First-principles data

the reaction CHCCHCC* → CHCCH* + C2* on Mo(110) | rev-vdW-DF2 (remark: this method missed its lab check; the barrier may be too low, as DFT didn't follow the whole path) | Ea from the adsorbed reactant: 0.92 eV
decomposition of surface-bound SiF₂ to SiF* and F* on Ru/Si-terminated CsCl-type RuSi (110) | r2SCAN+rVV10//rev-vdW-DF2 (remark: not checked against measurements) | ΔE of reaction with adsorbates at infinite separation: 0.88 eV
fluorine at the [11̄0] tilt Σ3 (112) symmetric coincidence-site-lattice grain boundary in BCC W, one impurity atom per 0.74 nm² | r2SCAN (remark: only its sign was checked against measurements) | Rice-Wang change in work of separation per solute atom, solute left in its as-cleaved position (negative if embrittling): -4.83 eV | work of separation with solute minus that without, per area (solute not moved to another surface site after cleavage): -1.05 J/m2
cubic Al (#225), complex formed by two interstitial hydrogen atoms, 108-atom host supercell | PBEsol on rescaled r2SCAN geometries (remark: not checked against measurements; takes r2SCAN's k-mesh correction, which is too large for this functional; only an order of magnitude, with no vibrational entropy) | common logarithm of the equilibrium pair formation constant at 100 °C (pairs over the product of unbound solutes, each normalised per host atom, at infinite dilution): 1.1 | common logarithm of the equilibrium pair formation constant at 400 °C (pairs over the product of unbound solutes, each normalised per host atom, at infinite dilution): 0.7
amorphous SiO2 of ordinary density, built by bond switching | r2SCAN+rVV10 (remark: the glass is a bond-switching model) | calculated HOMO-LUMO gap, band tails counted: 6.32 eV
cubic Cu (#225), complex of two ruthenium atoms replacing two copper atoms, 4.39 Å pair in a 108-site cell, parent sites 4.37 Å apart, 2 host atoms common to both first shells | r2SCAN (remark: this method missed its lab check on indium's pairs in Cu and Ag; the interaction reaches far, so further shells and periodic images may matter) | Eb (positive if bound): -0.086 eV
gas-phase ion-pair formation e⁻ + Ru(chd)(CO)3 → Ru(CO)3⁻ + chd⁺ + e⁻, chd: 1,3-cyclohexadiene | r2SCAN-D4//ωB97X-D3(BJ) (remark: not checked against measurements) | thermochemical onset at 0 K: 8.49 eV
antipolar orthorhombic (Pbca) Hf0.5Zr0.5O2 with Ta on 6.25% of the cation sites and N on 3.12% of the anion sites, stress-free, one quasi-random Hf15Zr15Ta2O62N2 cell | r2SCAN+rVV10 (remark: not checked against measurements) | smallest pseudocubic lattice constant: 5.005 Å | middle pseudocubic lattice parameter: 5.064 Å | max(apc, bpc, cpc): 5.230 Å
0.25 ML O(hcp)/Ru(0001)-(2×2), I atom (bonded to Ti) of intact adsorbed TiI4, adsorption density 0.99 nm⁻² | RPBE ΔSCF on r2SCAN+rVV10 geometries (remark: not checked against measurements; partly dissociated, with a bond stretched by over 18%; at best metastable, as a reacted form is lower; a bond of the surface opens) | core-level I 3d5/2 binding-energy shift (relative to I bonded to Ti in gaseous titanium tetraiodide, after adding the adsorbate-free surface's work function): -2.18 eV
gaseous HCS⁺, singlet, cation of: thioformyl radical | ωB97X-D3(BJ) | harmonic normal-mode frequency no. 1 of 4 counted from the lowest: 837 cm⁻¹ | harmonic normal-mode frequency no. 2 of 4 counted from the lowest: 838 cm⁻¹ | harmonic normal-mode frequency no. 3 of 4 counted from the lowest: 1514 cm⁻¹ | harmonic normal-mode frequency no. 4 of 4 counted from the lowest: 3288 cm⁻¹
monoclinic GaInO₄Zn (#10), Zn-W pair (Zn_Ga–W_In), Ga and Zn ordered in rows, charge +2, on the In site with 6 O at 2.15 to 2.21 Å, atom: W with 6 O at 1.84 to 2.07 Å, part of the defect | r2SCAN | ground-state partial charge on tungsten from Bader analysis: 3.05 e
m-HfO₂, N interstitial (Nᵢ), charge -1, at a 3-fold site of O, C1 symmetry, local vibrational mode: the only one, mainly a stretch of O-N | HSE06 at r2SCAN's lattice (remark: its lab check passed, but had no case like this; the structure may be metastable in r2SCAN) | harmonic vibrational frequency: 942 cm⁻¹
gaseous MoHF5⁺, doublet, rearranged, cation of: pentafluorohydridomolybdenum | ωB97X-D3(BJ) | d(Mo–H): 2.972 Å | d_min(Mo–F): 1.768 Å
C₂H₆ on Si-terminated NiSi₂(111) | detailed balance with unit sticking on optB88-vdW//rev-vdW-DF2 (remark: the same calculation in rev-vdW-DF2 missed its lab check on binding energies) | log10 of the rate constant for desorption in s⁻¹ at 200 °C: 11.5 | log10 of the rate constant for desorption in s⁻¹ at 300 °C: 11.8 | log10 of the rate constant for desorption in s⁻¹ at 400 °C: 12.0
Mo-substitutional Os in freestanding ML 2H-MoTe₂ | r2SCAN+rVV10 with spin–orbit coupling (remark: such values missed their lab check) | (+2/+1) CTL above the VBM: -0.37 eV | (+2/+1) CTL below the CBM: 1.40 eV | (+2/+1) transition level referenced to vacuum: -5.31 eV | (+1/0) CTL above the VBM: 0.28 eV | donor ionization energy (+1/0): 0.76 eV | (+1/0) transition level referenced to vacuum: -4.67 eV
non-crystalline SiO₂ layer over a non-crystalline InGaZnO₄ underlayer, In atom (bonded to 5 O at 2.02 to 2.26 Å; 0.7 Å into the amorphous SiO2 from the interface) in a stack | HSE06 ΔSCF (remark: atoms' shifts narrowly missed their lab check; one small model of the interface; includes this model's interface dipole) | In 3d chemical shift from the average binding energy in the bulk-like region of the amorphous InGaZnO₄: 0.67 eV
the gas-phase dissociative ionization e⁻ + SeO2F → SeOF + O⁺ + 2 e⁻ | ωB97M-V//ωB97X-D3(BJ) (remark: not checked against measurements) | thermochemical onset at 0 K: 16.15 eV
orthorhombic SiZr (#63), Zr-site vacancy (V_Zr) | RPBE + transition-state theory with r2SCAN vibrations (remark: the same calculation in r2SCAN missed its lab check on diffusion in compounds; a lower path may exist) | log10(D_defect,b / cm² s⁻¹) at 300 °C: -38.8
gaseous SiH3(CH2tBu), name: (neopentyl)silane | binary-encounter-Bethe (BEB) theory on Hartree-Fock orbitals with an ωB97M-V threshold (remark: not checked against measurements) | Maxwellian electron-impact ionization rate coefficient at Te = 2 eV: 2.4e-16 m³/s | Maxwellian electron-impact ionization rate coefficient at Te = 3 eV: 2.5e-15 m³/s | Maxwellian electron-impact ionization rate coefficient at Te = 5 eV: 1.9e-14 m³/s | Maxwellian electron-impact ionization rate coefficient at Te = 10 eV: 1.1e-13 m³/s
wurtzite OZn, vacancy-F pair (V_Zn–F_O), ground-state structure at each charge state q | DD-r2SCAN (remark: not checked against measurements) | Ω_rel at q = 0: 4.8 Å³ | formation energy sensitivity to equibiaxial tensile strain in the (001) plane for the defect with charge 0, ∂E_form/∂ε: -58 meV/% | strain sensitivity of the defect formation energy under [100] uniaxial tensile stress, signed minimum over orientations (q = 0): -24 meV/% | strain derivative of the defect formation energy for uniaxial stress along [100] (tensile strain positive), charge state 0, maximum over defect orientations: -4 meV/%
β-Si3N4(0001) with 6.0 NH2 and 6.0 NH per nm², band of the N-H stretch of weakly hydrogen-bonded NH bonded to two Si (mixed with the N-H stretch of hydrogen-bonded NH bonded to two Si; one mode per cell) at the reacting site after the step Mo(CO)6 → Mo(CO)5* + CO, 1.5 nm² cell | r2SCAN+rVV10 (remark: such values missed their lab check in r2SCAN+rVV10; the product may have lower forms; rough for a hydrogen-bonded group) | band position with Morse anharmonic correction: 3302 cm⁻¹
reaction Ni(acac)2* → Ni(CH3C(O)CC(CH3)O)(acac)* + H* on Al/Ni-terminated NiAl(110) precovered with 12.2 Al per nm², 1.64 nm² cell, acac: acetylacetonate | rev-vdW-DF2 (remark: this method missed its lab check on clean surfaces' barriers; it binds differently on the clean surface) | TS energy shift, covered minus clean surface, gas-referenced: -1.98 eV
diamond cubic Si (Fd-3m), Se on Si's site next to a vacancy of Si, charge +1, spin 1/2, about Cs symmetry, nucleus: Si with 4 Si at 2.35 to 2.36 Å, 5.89 Å from the atom with the most spin | DD-PBE0 on HSE06 geometries (remark: the isotropic part lacks core polarization) | ²⁹Si isotropic hf coupling (Axx + Ayy + Azz)/3: -11.2 MHz | anisotropic part b of the silicon-29 hyperfine interaction (where A∥ = a + 2b): -1.81 MHz
the gas-phase ion-pair formation e⁻ + SnF(OH) → SnF⁺ + OH⁻ + e⁻ | PBE0-D3(BJ)//ωB97X-D3(BJ) (remark: not checked against measurements) | thermochemical onset at 0 K: 9.71 eV